CsRbSnCl6 (F-43m)
functional: PBEsol
remark: doubtful
hole effective mass (harmonic mean over directions): 1.563 m0

Mg4ZnO5 (Immm)
functional: PBEsol
hole effective mass (harmonic mean over directions): 2.117 m0
isotropic shear modulus μ (Hill approximation): 112.3 GPa
Hill Young's modulus EH: 274.9 GPa
Poisson's ratio (Voigt–Reuss–Hill average): 0.224
polycrystalline longitudinal elastic wave velocity vl: 8.590 km/s

MgZn3O4 (Amm2)
functional: PBEsol+D3
hole effective mass (harmonic mean over directions): 0.645 m0

Y2Sc2AlGaN6 (C2)
functional: PBEsol
hole effective mass (harmonic mean over directions): 0.436 m0

AlGaP2 (Cm)
functional: PBEsol
hole effective mass (harmonic mean over directions): 0.300 m0

MgCdSi2As4 (I-4)
functional: PBEsol
hole effective mass (harmonic mean over directions): 0.196 m0
isotropic shear modulus μ (Hill approximation): 29.70 GPa
Hill Young's modulus EH: 77.37 GPa
largest normal-mode wavenumber at the simulation cell's Brillouin-zone center: 387.1 cm-1
ΔE_mix vs. I-42d CdSiAs2 and I-42d MgSiAs2: -1.122 meV per atom
Poisson's ratio (Voigt–Reuss–Hill average): 0.303

InGaSe2 (R3m)
functional: PBE+D3
hole effective mass (harmonic mean over directions): 0.122 m0

MgScSe2I (I-4m2)
functional: PBEsol
hole effective mass (harmonic mean over directions): 1.210 m0
isotropic shear modulus μ (Hill approximation): 12.46 GPa
Hill Young's modulus EH: 34.15 GPa
stiffness matrix element C11: 53.16 GPa
stiffness matrix element C12: 29.36 GPa

In3Al2BP3Sb3 (P31m)
functional: PBEsol
hole effective mass (harmonic mean over directions): 0.157 m0
ΔE_mix vs. P3m1 InAlPSb and P3m1 InBPSb: -14.97 meV per atom

MoSeTe (Cm), sheet, 1-layer
functional: r2SCAN+rVV10
hole effective mass (harmonic mean over directions): 0.758 m0

Zr2Se3S (Cm), sheet, 2 layers
functional: PBE+D3(BJ)
hole effective mass (harmonic mean over directions): 0.187 m0

SnSSe (P3m1)
functional: LDA (VWN)
hole effective mass (harmonic mean over directions): 0.716 m0

HfSi3O8 (Immm)
functional: r²SCAN
hole effective mass (harmonic mean over directions): 1.554 m0

Na2Li2Ta3NbO12 (R3)
functional: r2SCAN+D3(BJ)
hole effective mass (harmonic mean over directions): 2.572 m0

HfZrSe4 (C2/m)
functional: optB88-vdW
hole effective mass (harmonic mean over directions): 0.305 m0

CrSiTe3 (R-3), sheet, 1-layer
functional: rev-vdW-DF2
hole effective mass (harmonic mean over directions): 0.268 m0
max. atomic spin moment ms: 3.024 μB

InGa3Se4 (Cm), sheet, 2L
functional: r2SCAN+D3(BJ)
remark: doubtful
hole effective mass (harmonic mean over directions): 3.240 m0

Ga2Al4SbPAs4 (C222)
functional: PBE
hole effective mass (harmonic mean over directions): 0.190 m0
isotropic shear modulus μ (Hill approximation): 38.76 GPa
Hill Young's modulus EH: 96.68 GPa
largest normal-mode wavenumber at the simulation cell's Brillouin-zone center: 394.3 cm-1
ΔE_mix vs. I-4m2 GaAl2PAs2 and I-4m2 GaAl2SbAs2: 3.619 meV per atom
Poisson's ratio (Voigt–Reuss–Hill average): 0.247

Ba2HF3 (R3m)
functional: PBE+D3(BJ)
remark: doubtful
hole effective mass (harmonic mean over directions): 5.438 m0

BePdF6 (R-3)
functional: PBE
hole effective mass (harmonic mean over directions): 3.170 m0
isotropic shear modulus μ (Hill approximation): 41.45 GPa
Hill Young's modulus EH: 99.86 GPa
stiffness matrix element C11: 96.89 GPa
stiffness matrix element C12: 10.91 GPa

KRb3F2Cl2 (Pm)
functional: PBEsol
remark: doubtful
hole effective mass (harmonic mean over directions): 6.438 m0

In2SeS (P3m1)
functional: LDA
remark: doubtful: the gap is so narrow that the bands may be inverted
hole effective mass (harmonic mean over directions): 0.087 m0

Zn4TeSeS2 (P-42m)
functional: PBEsol+D3(BJ)
hole effective mass (harmonic mean over directions): 0.269 m0
isotropic shear modulus μ (Hill approximation): 27.14 GPa
Hill Young's modulus EH: 72.17 GPa
largest normal-mode wavenumber at the simulation cell's Brillouin-zone center: 300.4 cm-1
ΔE_mix vs. P-43m Zn4Te3Se and P-43m Zn4SeS3: 33.18 meV per atom
Poisson's ratio (Voigt–Reuss–Hill average): 0.330

Ag4Ga4S6TeSe (P1)
functional: PBEsol+D3(BJ)
hole effective mass (harmonic mean over directions): 0.264 m0